Computed values

We ran HSE06 with spin–orbit coupling on Si0.125Ge0.875/Al0.625Ga0.375As0.875P0.125 on Ge(110) (remark: this method failed a lab check: barrier for electrons) and found that its conduction band offset (second layer relative to the first layer) is 0.213 eV.